rev-vdW-DF2 run on BiSn2Sb3Te8 (Pm), two-dimensional structure, 1-layer-thick film finished: CBM effective mass = 0.10 mₑ
r2SCAN+D3(BJ) run on Hf4ZrTi3S16 (P-3m1) finished: CBM effective mass = 0.76 mₑ
PBEsol run on Cs4Si2AsP3 (Cm) finished: CBM effective mass = 0.56 mₑ
r2SCAN run on CdZnPb10Te12 (C2/m) finished: CBM effective mass = 0.23 mₑ